First-principles data

Calculations on PrAuSb2 (P4/nmm) with r2SCAN+rVV10 yield a formation energy of -0.81 eV/atom.

With r²SCAN, we obtain for BCIn2Ti4 (P-3m1) a formation energy of -0.62 eV/atom.

With r²SCAN, we obtain for Ba2La2Sb3 (I213) a formation energy of -1.32 eV/atom.

With r²SCAN, we obtain for AsPPd (Cc) a formation energy of -0.39 eV/atom.

With r2SCAN+D4, we obtain for F4IrO (I4/m) a formation energy of -1.41 eV/atom.

Calculations on HNbO5Ti (Pnma) with r²SCAN yield a formation energy of -2.69 eV/atom.

With r²SCAN, we obtain for Ca4SnTe5 (I4/m) a formation energy of -1.58 eV/atom.

Calculations on CaIrGeSi2 (I4mm) with r²SCAN yield a formation energy of -0.63 eV/atom.

Calculations on AlScSn (Cmcm) with r²SCAN yield a formation energy of -0.41 eV/atom.

Calculations on Ta2CSe2 (P-3m1) with r2SCAN+rVV10 yield a formation energy of -0.91 eV/atom.

Calculations on Al6Li2Pt3 (Immm) with r²SCAN yield a formation energy of -0.93 eV/atom.

Calculations on cubic Laves phase Rh2Sr with r²SCAN yield a formation energy of -0.28 eV/atom.